monoclinic VNi3Rh (Cm)
functional: DFT (r2SCAN)
log moment slope with log volume: 3.07
hydrostatic bulk modulus: 232 GPa